Computed values

Task: estimate the rVV10 result for tetragonal ordered ScZr₀.₅Ti₀.₅Ag₄ [I4/mmm].
Answer: density of electronic states g(E) within roughly 0.4 eV on either side of the Fermi level 0.487 states/eV per atom, spin polarization P close to the Fermi level 8.81 % and highest spin moment of any atom 0.651 Bohr magnetons

Task: estimate the LDA (VWN) result for Ta2W2S7Se [P3m1].
Answer: density of electronic states g(E) within roughly 0.4 eV on either side of the Fermi level 0.441 states/eV per atom

Q: What does optB88-vdW give for Sn4SSe7 [P3m1] (on the lattice of Pt4SSe7)?
A: The density of electronic states g(E) within roughly 0.4 eV on either side of the Fermi level is 0.150 states/eV per atom.

Q: What does HSEsol give for CdPbS2 [P4/mmm]?
A: The density of electronic states g(E) within roughly 0.4 eV on either side of the Fermi level is 0.086 states/eV per atom, the highest phonon frequency at q = 0 for the cell used in the calculation is 183.2 cm-1 and the E_mix (ref. PbS and CdS, both Fm3̄m) is 86.86 meV per atom.

Q: What does HSE12s give for tetragonal ordered Nb₄Al₀.₅Ga₀.₅Ge [P422]?
A: The density of electronic states g(E) within roughly 0.4 eV on either side of the Fermi level is 0.560 states/eV per atom.

Task: estimate the optB88-vdW result for orthorhombic ordered LaNi₄Si₀.₅Ge₀.₅ [Immm].
Answer: density of electronic states g(E) within roughly 0.4 eV on either side of the Fermi level 0.636 states/eV per atom

Task: estimate the PBEsol result for monoclinic Cd₂Pt₃ [C2/m].
Answer: density of electronic states g(E) within roughly 0.4 eV on either side of the Fermi level 0.562 states/eV per atom and highest phonon frequency at q = 0 for the cell used in the calculation 200.0 cm-1

Task: estimate the r²SCAN-L result for monoclinic ordered Sc₂Hf₀.₅Ti₀.₅Ir₃ [C2/m].
Answer: density of electronic states g(E) within roughly 0.4 eV on either side of the Fermi level 0.499 states/eV per atom

Q: What does HSE06 give for tetragonal BFeY [P4/nmm] (remark: doubtful: the cell isn't fully relaxed)?
A: The density of electronic states g(E) within roughly 0.4 eV on either side of the Fermi level is 0.418 states/eV per atom, the spin polarization P close to the Fermi level is 9.60 % and the highest spin moment of any atom is 2.636 Bohr magnetons.

Task: estimate the vdW-DF result for orthorhombic IrTi [Cmmm].
Answer: density of electronic states g(E) within roughly 0.4 eV on either side of the Fermi level 0.837 states/eV per atom

Task: estimate the PBEsol result for orthorhombic CaGa₂Zn₂ [Fmmm].
Answer: density of electronic states g(E) within roughly 0.4 eV on either side of the Fermi level 0.344 states/eV per atom and highest phonon frequency at q = 0 for the cell used in the calculation 243.8 cm-1

Q: What does r²SCAN+SOC give for SnSi5As8 [Pm]?
A: The density of electronic states g(E) within roughly 0.4 eV on either side of the Fermi level is 0.172 states/eV per atom.